First-principles data

trigonal zinc(II) selenide [P3m1, no. 156] was studied in DFT (PBEsol), where its lowest ω_opt(Γ) (< 0 if imaginary) equals 25.28 1/cm.

Within hybrid DFT (HSE06), Cs3BS3 [P63/m] is found to have a calculated energy band gap of 2.59 eV.